Computed values

## ZnCaF4 (I4_1/a)
r2SCAN results
number of electrons in occupied 3d states per Zn atom: 9.9
Zn 3d-band center vs. VBM (occupied states): -2.38 eV
number of electrons in occupied 2p states per F atom: 5.8
F 2p-band center vs. VBM (occupied states): -1.77 eV